compound, space group, case, functional, principal component of A(¹⁷O) with the smallest absolute value [MHz], principal component of A(¹⁷O) with the second-largest magnitude [MHz], ¹⁷O HFC principal value Aii (greatest in magnitude) [MHz], A_iso^core(¹⁷O) [MHz]
α-quartz SiO2, P3221, "N on O's site next to interstitial Cu, charge +1, spin 1/2, about C1 symmetry, nucleus: O with 2 Si at 1.63 to 1.64 Å, 2.64 Å from the atom with the most spin", HSE06 hybrid DFT, -8.54, -8.86, -16.7, 1.69
monoclinic hafnium oxide, -, "Co_Hf, charge -1, spin 2, about C1 symmetry, nucleus: O with 3 Hf at 2.12 to 2.21 Å and 1 Co at 2.26 Å, 2.26 Å from the atom with the most spin", HSE06 hybrid DFT, -5.50, -5.92, -14.0, 1.86